| Compound | Symmetry | Method | Closest approach in energy of the top valence band to the next lower band around the VBM [eV] | Minimum eigenvalue of the hole effective-mass tensor [m_0] | Absolute VBM offset between spin channels [eV] | Splitting between the top two valence bands at the VBM [eV] |
|---|---|---|---|---|---|---|
| CsV4S8 | C2, no. 5 | r²SCAN | 0.08 | 1.36 | 0.00 | 0.31 |